hydroxylated α-cristobalite SiO2(101) (single silanols, 4.9 OH/nm²), band of the antisymmetric C-H stretch of CH3 bonded to N (the higher in wavenumber of 2 such; 6 modes per cell) at the reacting site after the step Ge-O-H* + Hf(NMe2)4 → Ge-O-Hf(NMe2)3* + HNMe2 (earlier: GeCl4 binds at O-H and loses Cl as HCl, then H2O replaces the grafted group's Cl with OH, releasing HCl (three times)), 1.6 nm² cell by rev-vdW-DF2 (remark: such values missed their lab check in r2SCAN+rVV10; the product may have lower forms) → intensity-weighted mean harmonic frequency 2987 cm⁻¹